DFT results

Within WC, a 2D slab of MoSSe is found to have an average in-plane Young's modulus Y2D of 121.6 N/m.
A sheet of Bi2OSe2 was studied in r2SCAN meta-GGA, where its average in-plane Young's modulus Y2D equals 168.9 N/m.